Simulation summary

Boltzmann equation in r2SCAN+rVV10 gives FrPbI$_{3}$ (space group Cmcm, No. 63) (temperature: 200) a lattice thermal conductivity (κ$_{xx}$ + κ$_{yy}$ + κ$_{zz}$)/3 at 200 K (r2SCAN, BTE) of 0.68 W/(m K), a lowest directional κ$_{L}$ at 200 K (r2SCAN, phonon BTE) of 0.42 W/(m K), a lattice thermal conductivity anisotropy ratio κ$_{max}$/κ$_{min}$ at 200 K (BTE, r2SCAN) of 2.27, an average frequency-normalised phonon linewidth at 200 K (Boltzmann transport, r2SCAN) of 3.8 % and an off-diagonal share of the lattice thermal conductivity at 200 K from r2SCAN Boltzmann transport of 13 %.